DFT results

the zinc indium tin antimonide ZnIn2SnSb4 (I-42m, #121) was studied in r2SCAN+rVV10, where its rms vibrational amplitude of zinc along a single axis at T = 298 K equals 0.131 angstrom, its rms vibrational amplitude of indium along a single axis at T = 298 K equals 0.124 angstrom, its rms vibrational amplitude of tin along a single axis at T = 298 K equals 0.114 angstrom and its rms vibrational amplitude of antimony along a single axis at T = 298 K equals 0.113 angstrom. Ca2GeB2O7 (P-421m, #113) was studied in r²SCAN, where its rms vibrational amplitude of calcium along a single axis at T = 298 K equals 0.074 angstrom, its rms vibrational amplitude of germanium along a single axis at T = 298 K equals 0.057 angstrom, its rms vibrational amplitude of boron along a single axis at T = 298 K equals 0.067 angstrom and its rms vibrational amplitude of oxygen along a single axis at T = 298 K equals 0.074 angstrom. Within r2SCAN+rVV10, the potassium praseodymium telluride KPrTe4 (P4/nbm, #125) is found to have an rms vibrational amplitude of potassium along a single axis at T = 298 K of 0.156 angstrom, an rms vibrational amplitude of praseodymium along a single axis at T = 298 K of 0.111 angstrom and an rms vibrational amplitude of tellurium along a single axis at T = 298 K of 0.122 angstrom. Within r2SCAN+rVV10, SnSb2Te4 (R-3m, #166) is found to have an rms vibrational amplitude of tin along a single axis at T = 298 K of 0.132 angstrom, an rms vibrational amplitude of antimony along a single axis at T = 298 K of 0.130 angstrom and an rms vibrational amplitude of tellurium along a single axis at T = 298 K of 0.111 angstrom. Within r²SCAN, NiPd2Te2 (Ibam) is found to have an rms vibrational amplitude of nickel along a single axis at T = 298 K of 0.095 angstrom, an rms vibrational amplitude of palladium along a single axis at T = 298 K of 0.111 angstrom and an rms vibrational amplitude of tellurium along a single axis at T = 298 K of 0.092 angstrom. Within r²SCAN, Ag3GeSe2S2 (C2) is found to have an rms vibrational amplitude of silver along a single axis at T = 298 K of 0.186 angstrom, an rms vibrational amplitude of germanium along a single axis at T = 298 K of 0.127 angstrom, an rms vibrational amplitude of selenium along a single axis at T = 298 K of 0.146 angstrom and an rms vibrational amplitude of sulfur along a single axis at T = 298 K of 0.146 angstrom. the nickel rhodium arsenide NiRhAs (P4/nmm, #129) was studied in r²SCAN, where its rms vibrational amplitude of nickel along a single axis at T = 298 K equals 0.073 angstrom, its rms vibrational amplitude of rhodium along a single axis at T = 298 K equals 0.076 angstrom and its rms vibrational amplitude of arsenic along a single axis at T = 298 K equals 0.067 angstrom. Within r2SCAN+rVV10, C10H6CoN6NaO8 (P-1, #2) is found to have an rms vibrational amplitude of sodium along a single axis at T = 298 K of 0.137 angstrom, an rms vibrational amplitude of cobalt along a single axis at T = 298 K of 0.113 angstrom, an rms vibrational amplitude of carbon along a single axis at T = 298 K of 0.133 angstrom, an rms vibrational amplitude of oxygen along a single axis at T = 298 K of 0.155 angstrom, an rms vibrational amplitude of nitrogen along a single axis at T = 298 K of 0.131 angstrom and an rms vibrational amplitude of hydrogen along a single axis at T = 298 K of 0.200 angstrom.